ordered PbZr0.8Ti0.2O3 (Cm) by GW (G0W0 from r²SCAN) => calculated band gap 4.60 eV
Na4Cd3(CO3)4(OH)2 (P21/c) by hybrid DFT (HSE06) => calculated band gap 4.81 eV
Zr3Fe4Ge2Si2 (Immm) by hybrid DFT (HSE06) => calculated band gap 0.00 eV
Pb3IrO7 (Cmcm) by DFT (r2SCAN) => calculated band gap 0.12 eV
ordered Cs0.25Li0.75I (Pm) by r²SCAN+rVV10 => calculated band gap 4.60 eV
Ag3Cu2PuO6 (C2/m) by r²SCAN+U => calculated band gap 0.81 eV
C10H5ClO3 (P-1) by r²SCAN+rVV10 => calculated band gap 2.76 eV
Cs3SbF6 (R3) by hybrid DFT (HSE06) => calculated band gap 5.87 eV
Sr2CaPbS4 (P2/m) by hybrid DFT (HSE06) => calculated band gap 3.07 eV
Dy2B4O9 (P-1) by hybrid DFT (HSE06) (remark: 4f levels left out) => calculated band gap 7.52 eV
C20H10Cl2N2O2 (P-1) by hybrid DFT (HSE06) => calculated band gap 1.95 eV
Pb2Se5 (P1) by hybrid DFT (HSE06) => calculated band gap 0.71 eV
AuNb4Te8 (R-3m) by hybrid DFT (HSE06) => calculated band gap 0.00 eV
C15H13BrO5S (P-1) by hybrid DFT (HSE06) => calculated band gap 3.40 eV
SrLaBi (P4/nmm) by r²SCAN+rVV10 => calculated band gap 0.00 eV
CsK2BSe3 (Pmmn) by hybrid DFT (HSE06) => calculated band gap 3.00 eV